Simulation summary

At the r²SCAN with HSE06 band edges level, interstitial Si in cubic Y2O3 (Ia-3) (remark: a lower state may be missing; a charge may not be stable; the host's gap may be too narrow) shows a transition level above valence band (0/-1) of 4.80 eV, a transition level below conduction band (0/-1) of 0.85 eV, a transition level above valence band (-1/-2) of 4.83 eV and a transition level below conduction band (-1/-2) of 0.83 eV.
According to HSE06, interstitial Co inside the layer in free-standing monolayer 2H-MoSe2 (remark: the same atoms are lower as another defect; such values missed their lab check) has a transition level above valence band (0/-1) of 1.60 eV, a transition level below conduction band (0/-1) of 0.37 eV and a transition level relative to the vacuum level (0/-1) of -4.12 eV.
At the dielectric-dependent range-separated hybrid r²SCAN level, Ti-for-B substitution in a suspended h-BN monolayer (remark: such values missed their lab check) shows a transition level above valence band (+1/0) of 2.61 eV, a transition level relative to the vacuum level (+1/0) of -5.24 eV, a transition level above valence band (0/-1) of 6.22 eV and a transition level relative to the vacuum level (0/-1) of -1.62 eV.
At the r²SCAN+rVV10 + spin-orbit coupling level, free-standing 2H-MoS$_2$ monolayer with Ni at the Mo site (remark: such values missed their lab check) shows a transition level above valence band (-1/-2) of 2.18 eV, a transition level below conduction band (-1/-2) of -0.45 eV and a transition level relative to the vacuum level (-1/-2) of -3.94 eV.
At the DD-RSH-CAM level, a Ru interstitial defect in alpha-quartz GeO$_2$ (P3$_1$21) (remark: a lower state may be missing; less sure for a partly filled d or f shell; an unsure finite-size correction; the carriers may be the host's own; a charge may not be stable; the host's gap may be too wide; this method missed its lab check) shows a transition level above valence band (+5/+4) of 0.72 eV and a transition level below conduction band (+5/+4) of 7.95 eV.
At the HISS level, Fe substituting for In in bixbyite In$_2$O$_3$ (Ia$\bar{3}$) (on the In site with 6 O neighbours at a mean 2.19 Å, net spin 4 μB at charge +1 and 5 μB at charge 0) (remark: this method missed its lab check) shows a transition level above valence band (+1/0) of 0.80 eV and a transition level below conduction band (+1/0) of 2.74 eV.
According to r²SCAN+rVV10, free-standing 2H-MoTe$_2$ monolayer with Re at the Mo site (remark: such values missed their lab check) has a transition level above valence band (+1/0) of 0.67 eV, a transition level below conduction band (+1/0) of 0.50 eV, a transition level relative to the vacuum level (+1/0) of -4.41 eV, a transition level above valence band (0/-1) of 1.27 eV, a transition level below conduction band (0/-1) of -0.09 eV and a transition level relative to the vacuum level (0/-1) of -3.81 eV.
According to r2SCAN, Ag substituting for Si in 4H-SiC (in its lowest form at each charge) (remark: the spin is unsure; not checked against measurements) has a transition level above valence band (0/-1) of 1.17 eV, a pressure coefficient of the transition level's height above the valence band (0/-1) of 3 meV/GPa and a pressure coefficient of the transition level's depth below the conduction band (0/-1) of -1 meV/GPa.
At the DD-RSH-CAM + a hydrogenic model with r²SCAN's band mass level, a Na interstitial defect in 2H-WSe$_2$ (P6$_3$/mmc) (remark: a lower state may be missing; this method missed its lab check) shows a transition level above valence band (+1/0) of 1.45 eV and a transition level below conduction band (+1/0) of 0.06 eV.
At the r²SCAN+rVV10 level, F adatom on free-standing monolayer 2H-WS$_2$ (remark: such values missed their lab check) shows a transition level above valence band (+1/0) of 0.39 eV, a transition level below conduction band (+1/0) of 1.59 eV, a transition level relative to the vacuum level (+1/0) of -5.57 eV, a transition level above valence band (0/-1) of 1.05 eV, a transition level below conduction band (0/-1) of 0.92 eV and a transition level relative to the vacuum level (0/-1) of -4.90 eV.
At the G0W0@r²SCAN + r²SCAN relaxation energies level, As substituting for Cd in zinc-blende CdS (F$\bar{4}$3m) (remark: a charge may not be stable; not converged with the cell's size; not checked against measurements) shows a transition level above valence band (+2/+1) of 0.47 eV.
At the HSE06 level, Ir substituting for Ge in alpha-GeTe (R3m) (remark: spin-orbit coupling matters here, and is left out; less sure for a partly filled d or f shell; this method missed its lab check) shows a transition level above valence band (+1/-3) of 0.33 eV and a transition level below conduction band (+1/-3) of 0.40 eV.
At the HSE06 level, a Zn interstitial defect in AlAs (remark: a lower state may be missing; this method missed its lab check) shows a transition level above valence band (+2/0) of 1.32 eV and a transition level below conduction band (+2/0) of 0.77 eV.
At the DD-RSH-CAM level, Ag substituting for Hf in ferroelectric orthorhombic HfO$_2$ (remark: less sure for a partly filled d or f shell; the carriers may be the host's own; a charge may not be stable) shows a transition level above valence band (+1/0) of 1.34 eV and a transition level below conduction band (+1/0) of 5.76 eV.
At the HISS level, an Ir interstitial defect in beta-Si$_3$N$_4$ (P6$_3$/m) (net spin 0 μB at charge -1 and 1 μB at charge -2) (remark: one charge is never the lowest (negative U); this method missed its lab check) shows a transition level above valence band (-1/-2) of 5.73 eV and a transition level below conduction band (-1/-2) of 0.89 eV.
According to DD-RSH-CAM, Fe on Ba's site in rhombohedral BaTiO3 (R3m) (remark: less sure for a partly filled d or f shell; this method missed its lab check) has a transition level above valence band (+2/+1) of 0.85 eV, a transition level below conduction band (+2/+1) of 4.45 eV, a transition level above valence band (+1/0) of 2.87 eV and a transition level below conduction band (+1/0) of 2.43 eV.
According to DD-RSH-CAM, As substituting for Ca in alpha-CaF$_2$ (remark: the host's gap may be too wide) has a transition level above valence band (+3/+1) of 5.82 eV, a transition level below conduction band (+3/+1) of 7.52 eV, a transition level above valence band (-1/-2) of 9.94 eV, a transition level below conduction band (-1/-2) of 3.40 eV, a transition level above valence band (-2/-3) of 10.34 eV and a transition level below conduction band (-2/-3) of 3.01 eV.
At the DD-RSH-CAM level, Si substituting for N in GaN (remark: an unsure finite-size correction; this method missed its lab check) shows a transition level above valence band (+5/+3) of 1.13 eV and a transition level below conduction band (+5/+3) of 2.51 eV.
At the DD-RSH-CAM level, Mo substituting for Sr in tausonite (SrTiO$_3$) (remark: less sure for a partly filled d or f shell) shows a transition level above valence band (+4/+2) of 2.41 eV and a transition level below conduction band (+4/+2) of 1.86 eV.
According to G0W0@r²SCAN + r²SCAN relaxation energies, an Ar interstitial defect in sapphire (Al$_2$O$_3$) (remark: the carriers may be the host's own; a lower state may be missing; the guest may have taken a host atom's site; an unsure finite-size correction; the host's gap may be too narrow; the carriers probably lie mostly on the host's atoms; not converged with the cell's size; not checked against measurements) has a transition level above valence band (+3/+2) of 1.83 eV.
At the dielectric-dependent range-separated hybrid r²SCAN level, Na on In's site in free-standing monolayer InSe (remark: such values missed their lab check) shows a transition level above valence band (-1/-2) of 2.74 eV, a transition level below conduction band (-1/-2) of 0.44 eV and a transition level relative to the vacuum level (-1/-2) of -4.20 eV.
According to DD-r²SCAN, Tc substituting for Ga in beta-Ga$_2$O$_3$ (C2/m) (in its lowest form at each charge) (remark: not checked against measurements) has a transition level above valence band (+2/+1) of 1.23 eV, a pressure coefficient of the transition level's height above the valence band (+2/+1) of 3 meV/GPa and a pressure coefficient of the transition level's depth below the conduction band (+2/+1) of 42 meV/GPa.
According to DD-RSH-CAM, C substituting for O in hexagonal La$_2$O$_3$ (P$\bar{3}$m1) (on the 1a site with 6 La + 6 O neighbours at a mean 2.94 Å) (remark: r2SCAN misplaces the host's 4f levels; an unsure finite-size correction; the host's gap may be too wide) has a transition level above valence band (+6/+4) of 3.11 eV and a transition level below conduction band (+6/+4) of 3.17 eV.
According to r²SCAN with HSE06 band edges, a W interstitial defect in zinc-blende AlP (remark: a lower state may be missing; spin-orbit coupling matters here, and is left out; less sure for a partly filled d or f shell; a charge may not be stable; an unsure finite-size correction) has a transition level above valence band (+3/+2) of 0.18 eV and a transition level below conduction band (+3/+2) of 2.10 eV.
At the DD-RSH-CAM level, Si substituting for Se in α-GeSe (Pnma) shows a transition level above valence band (0/-2) of 0.53 eV and a transition level below conduction band (0/-2) of 0.77 eV.
According to DD-r²SCAN, Se substituting for O in InGaZnO$_4$ (P2/m) (with its cations ordered, on the O site with 1 Ga + 3 In neighbours at a mean 2.15 Å, net spin 0 μB at charge +6 and 1 μB at charge +5, in a metastable form at charge +6) (remark: it has rearranged away from the named sites; the same atoms are lower as another defect; one charge is never the lowest (negative U); an unsure charge correction) has a transition level above valence band (+6/+5) of 1.60 eV and a transition level below conduction band (+6/+5) of 2.48 eV.
At the r²SCAN with HSE06 band edges level, S substituting for O in rhombohedral YOF (remark: an unsure finite-size correction; the host's gap may be too narrow) shows a transition level above valence band (+6/+4) of 1.31 eV, a transition level below conduction band (+6/+4) of 5.33 eV, a transition level above valence band (+4/+2) of 1.32 eV and a transition level below conduction band (+4/+2) of 5.32 eV.
According to HSE06, S_ad on free-standing ML TiS$_3$ (remark: such values missed their lab check) has a transition level above valence band (+1/0) of 0.43 eV, a transition level below conduction band (+1/0) of 0.66 eV and a transition level relative to the vacuum level (+1/0) of -5.34 eV.
At the r²SCAN+rVV10 on r²SCAN geometries level, an extra Ba atom in amorphous Si3N4 (mean over cells' lowest sites) (remark: not checked against measurements; a learned potential made the glass; the guest binds to a flaw of the glass in some cells; a charge between them is left out, as it didn't stay on the guest) shows a transition level above valence band (+2/0) of 1.13 eV.
At the HSE06 on r²SCAN geometries level, an extra Zn atom in amorphous SiOₓ with x = 1.75 (mean over cells' lowest sites) (remark: not checked against measurements; the glass is a bond-switching model) shows a transition level above valence band (+2/0) of 1.54 eV.
At the DD-r²SCAN level, a defect pair of a Fe interstitial defect and a substitutional Zn dopant in Si (net spin 4 μB at charge 0 and 3 μB at charge -1) shows a transition level above valence band (0/-1) of 0.71 eV and a transition level below conduction band (0/-1) of 0.44 eV.
At the HSE06 level, freestanding 1T-ZrSe$_2$ monolayer with one Se adatom (remark: the carrier is lower when delocalised; one charge is never the lowest in HSE06 (negative U); such values missed their lab check) shows a transition level above valence band (+2/+1) of 0.00 eV, a transition level below conduction band (+2/+1) of 1.20 eV and a transition level relative to the vacuum level (+2/+1) of -6.18 eV.